crystal  symmetry  measured  functional  result
Th2In  I4/mcm  -  r2SCAN+rVV10  ρ 10.56 g cm⁻³; formation energy ΔE_cp relative to the most competing phases 14 meV per atom; E_coh per atom 5.39 eV/atom; DOS at E_F 0.80 per eV per atom
CaCu5-type GdCo5  -  density 8.828 g/cm³ (CaCu5 type, X-ray density)  r²SCAN  ρ 9.02 g cm⁻³; formation energy ΔE_cp relative to the most competing phases 7 meV per atom; E_coh per atom 4.67 eV/atom; DOS at E_F 1.20 per eV per atom
Ca2CdN2  #139  -  r²SCAN  ρ 4.28 g cm⁻³; formation energy ΔE_cp relative to the most competing phases 4 meV per atom; E_coh per atom 3.65 eV/atom
Hf36SnSi17C18  #187  -  GGA-PBEsol  ρ 10.95 g cm⁻³; formation energy ΔE_cp relative to the most competing phases 94 meV per atom; DOS at E_F 0.36 per eV per atom
SrBiGaTiO6  R3  -  r2SCAN+U  ρ 6.96 g cm⁻³; formation energy ΔE_cp relative to the most competing phases 32 meV per atom
NiV11O18  #1  -  r²SCAN  ρ 5.06 g cm⁻³; formation energy ΔE_cp relative to the most competing phases 24 meV per atom; E_coh per atom 6.13 eV/atom; DOS at E_F 0.31 per eV per atom
Rb2MgSnTe4  I-42m  -  r²SCAN  ρ 4.61 g cm⁻³; formation energy ΔE_cp relative to the most competing phases -25 meV per atom; E_coh per atom 2.86 eV/atom
RbCd4As3  #166  -  r²SCAN  ρ 5.77 g cm⁻³; formation energy ΔE_cp relative to the most competing phases -12 meV per atom; E_coh per atom 2.06 eV/atom; DOS at E_F 0.01 per eV per atom
Y3BiO  Pm-3m  -  r2SCAN+rVV10  ρ 7.47 g cm⁻³; formation energy ΔE_cp relative to the most competing phases 291 meV per atom; E_coh per atom 5.18 eV/atom; DOS at E_F 0.91 per eV per atom
VMo3  Fm-3m  -  GGA-PBEsol  ρ 9.57 g cm⁻³; formation energy ΔE_cp relative to the most competing phases 3 meV per atom; DOS at E_F 0.53 per eV per atom
Sr15Ni16NbO48  #1  -  r2SCAN+U  ρ 5.34 g cm⁻³
Ba2InGaO5  Imma  -  r²SCAN  ρ 6.33 g cm⁻³; formation energy ΔE_cp relative to the most competing phases -27 meV per atom; E_coh per atom 5.09 eV/atom
TaTe5  #63  -  rev-vdW-DF2  ρ 7.37 g cm⁻³; formation energy ΔE_cp relative to the most competing phases 62 meV per atom; DOS at E_F 0.51 per eV per atom
La7GaNb24O72  #1  -  GGA-PBEsol  ρ 5.10 g cm⁻³; formation energy ΔE_cp relative to the most competing phases 29 meV per atom
La2MnTiO6  #14  -  r²SCAN  ρ 6.24 g cm⁻³; formation energy ΔE_cp relative to the most competing phases -17 meV per atom; E_coh per atom 6.62 eV/atom
La4Sn2I3  #164  -  optB86b-vdW  ρ 5.79 g cm⁻³; formation energy ΔE_cp relative to the most competing phases 16 meV per atom; DOS at E_F 0.35 per eV per atom
MoSi8As7S8  #1  -  r2SCAN+rVV10  ρ 3.46 g cm⁻³; formation energy ΔE_cp relative to the most competing phases 208 meV per atom; E_coh per atom 4.02 eV/atom
Y5GeS4  I4/m  -  r2SCAN+rVV10  ρ 4.91 g cm⁻³; formation energy ΔE_cp relative to the most competing phases 1 meV per atom; E_coh per atom 5.93 eV/atom; DOS at E_F 0.34 per eV per atom
GdAsTe  #62  -  r2SCAN+rVV10  ρ 7.79 g cm⁻³; formation energy ΔE_cp relative to the most competing phases -75 meV per atom; E_coh per atom 4.67 eV/atom
AuInTe2  #121  -  r2SCAN+rVV10  ρ 7.06 g cm⁻³; formation energy ΔE_cp relative to the most competing phases 8 meV per atom; E_coh per atom 3.14 eV/atom
Hf4C3N  #166  -  r2SCAN+rVV10  ρ 12.98 g cm⁻³; formation energy ΔE_cp relative to the most competing phases 8 meV per atom; E_coh per atom 8.22 eV/atom; DOS at E_F 0.14 per eV per atom
Hg8Cd7MoTe8S8  #1  -  r2SCAN+rVV10  ρ 6.61 g cm⁻³; E_coh per atom 2.36 eV/atom
cubic germanium telluride  #225  density 6.16 g/cm³ (cubic, 298 K); GeTe (R3m): cohesive energy 589 kJ/mol (heats of formation)  r²SCAN  ρ 6.19 g cm⁻³; E_coh per atom 3.07 eV/atom
cubic perovskite PTO  -  PbTiO3 (macedonite, tetragonal, P4mm): density 7.82 g/cm³ (natural mineral)  r2SCAN+rVV10  ρ 8.33 g cm⁻³; formation energy ΔE_cp relative to the most competing phases 19 meV per atom; E_coh per atom 5.90 eV/atom
NaSnF5  #15  -  r²SCAN  ρ 3.62 g cm⁻³; formation energy ΔE_cp relative to the most competing phases 1 meV per atom; E_coh per atom 4.04 eV/atom
Th5NiBi3  #193  -  r²SCAN  ρ 11.67 g cm⁻³; formation energy ΔE_cp relative to the most competing phases -22 meV per atom; E_coh per atom 5.21 eV/atom; DOS at E_F 0.94 per eV per atom
double perovskite barium magnesium tungstate  #225  -  r²SCAN  ρ 7.20 g cm⁻³; formation energy ΔE_cp relative to the most competing phases -54 meV per atom; E_coh per atom 6.09 eV/atom
Ni7ZnP2  #139  -  r²SCAN  ρ 7.85 g cm⁻³; formation energy ΔE_cp relative to the most competing phases 21 meV per atom; E_coh per atom 4.47 eV/atom; DOS at E_F 0.50 per eV per atom
Zn2Sn2SbAs3  #5  -  r2SCAN+rVV10  ρ 5.62 g cm⁻³; formation energy ΔE_cp relative to the most competing phases 14 meV per atom; E_coh per atom 2.98 eV/atom
HgZn2Te3  Imm2  -  r2SCAN+rVV10  ρ 6.57 g cm⁻³; formation energy ΔE_cp relative to the most competing phases 5 meV per atom; E_coh per atom 2.34 eV/atom
Rb2ZrBr6  Fm-3m  -  r2SCAN+rVV10  ρ 4.14 g cm⁻³; formation energy ΔE_cp relative to the most competing phases -77 meV per atom; E_coh per atom 3.70 eV/atom
Ag24CoP24S23  #1  -  r²SCAN  ρ 4.61 g cm⁻³; formation energy ΔE_cp relative to the most competing phases 87 meV per atom; E_coh per atom 3.22 eV/atom